r2SCAN + a Boltzmann size-effect model run on delta-Al3Ni2 (P-3m1), (11-20)-oriented single crystal, current direction [0001], completely diffuse boundary scattering at the surfaces (remark: not checked against measurements; its bulk resistivity comes from a calculation that missed its lab check) finished: line resistivity at 295 K (5 nm CD, aspect ratio 1) = 28.3 μΩ cm, line resistivity at 295 K (10 nm CD, aspect ratio 1) = 18.9 μΩ cm, line resistivity at 295 K (20 nm CD, aspect ratio 1) = 13.2 μΩ cm
r2SCAN-D4/SMD//B3LYP-D4 with no outer waters run on the aqueous conversion of [Y(C5H7O2)(H2O)6]²⁺ (dodecahedral, singlet, ligand bound by 2 carbonyl O) to [Y(C5H7O2)(H2O)7]²⁺ (tricapped trigonal prismatic, singlet, ligand bound by 2 carbonyl O), balanced by liquid water; ligand, in any protonation state: acetylacetonate (remark: not checked against measurements) finished: standard Gibbs energy change (ΔG°, 25 °C) = 11.5 kJ/mol
LAK run on Al in place of Hf in the a-HfO2 stack between TaN(001) electrodes, interface #1, 2.4 Å from the electrode's outermost atomic layer, first shell of 1 N and 6 O, 8.0×10¹³/cm² (remark: one site in one model; includes another atom's leaving its site) finished: Bader charge transfer from defect to electrode, in electrons gained by the electrode = 1.22, Bader partial charge of Al = 2.56 e
r²SCAN run on amorphous gallium-zinc oxide (5:1 Ga:Zn), Ga atom (bonded to 5 O; to 4 O without the defect; 3.99 Å from the defect) at an O vacancy holding one H (charge +1; as H on metal; the missing O was bonded to 3 Ga; nearest metals Ga at 1.7 Å, Ga at 1.8 Å, Ga at 2.2 Å, Ga at 3.5 Å and Ga at 3.5 Å) (remark: not checked against measurements; a learned potential made the glass; without the cell's charged background, about 0.2 eV higher per unit of positive charge; with the core hole its sign may differ) finished: Ga 1s XPS binding energy shift (initial-state approximation) referenced to the mean of all Ga sites in the defect-free film = 0.37 eV, initial-state chemical shift of the Ga 1s XPS binding energy from the same atom's defect-free value = 0.07 eV
PBEsol on r2SCAN geometries run on additional indium atom in the amorphous Ti37Al27C36 matrix, largest interstitial voids as initial sites, relaxed, arithmetic mean over sites (remark: the same calculation in r2SCAN missed its lab check; a learned potential made the glass; other atoms move most in some hops; single hops understate the barrier to diffusion) finished: lowest barrier for a single hop = 1.26 eV, saddle-point solution energy of the lowest-barrier hop vs. bulk In = 2.24 eV
PBE0-D3(BJ)//ωB97X-D3(BJ) run on gas-phase dipolar dissociation e⁻ + GaH2(AsH3) → GaH2⁻ + AsH3⁺ + e⁻ (remark: not checked against measurements) finished: 0 K thermochemical threshold energy = 9.00 eV
scalar-relativistic PBE0 run on an isolated pair of neutral He and Y atoms, lowest electronic state found, classical scattering by the repulsive part of the potential, by centre-of-mass energy (remark: not checked against measurements) finished: cross section for momentum transfer at an energy of 100 eV = 1.68 Å², cross section for momentum transfer at an energy of 300 eV = 0.813 Å², cross section for momentum transfer at an energy of 1000 eV = 0.307 Å², cross section for momentum transfer at an energy of 3000 eV = 0.105 Å²
ωB97M-V/SMD//B3LYP-D4 with no outer waters run on aqueous conversion of [Ta(NH2O)(OH)4(H2O)] (distorted pentagonal bipyramidal, singlet, ligand bound by 1 O on N and 1 amine N) to [Ta(NH2OH)(OH)5] (octahedral, singlet, ligand bound by 1 amine N, protonated at O on N), balanced by liquid water; ligand, in any protonation state: hydroxylamine (remark: not checked against measurements) finished: standard Gibbs energy change (ΔG°, 25 °C) = 14.7 kJ/mol
LAK on r2SCAN geometries run on amorphous indium-zinc oxide (5:1 In:Zn), In atom (bonded to 6 O at 2.12 to 2.48 Å), quenched, defect-free, sample ID 1 (remark: such values missed their lab check, which had only other elements; a learned potential made the glass) finished: QCC C_Q for In-115 = 224 MHz
PBE0-D3(BJ) run on gaseous CoF2 finished: coordination bond length Co-F, central atom to ligand = 1.731 Å, intrinsic atomic orbital (IAO) charge of the central Co atom = 1.41 e, Q_Bader of the central Co = 1.41 e
PBEsol run on RP-type layered perovskite Ba3Hf2O7, stress-free, space group I4/mmm, the ideal Ruddlesden-Popper cell's axes a ≤ b, single domain at 0 K and fixed strain (remark: not checked against measurements) finished: b-axis relative permittivity between −1 and +1 MV/cm = 40.9, induced dielectric polarization P_ind (E ∥ b, 1 MV/cm) = 3.54 μC/cm², energy storage density at 1 MV/cm along b = 1.76 J/cm³
r²SCAN run on SiC (P63mc), 4H, relaxed (pure) shear in the (10-10)[0001] system finished: ρv² of the slowest elastic wave under 28% shear strain = 7.4 GPa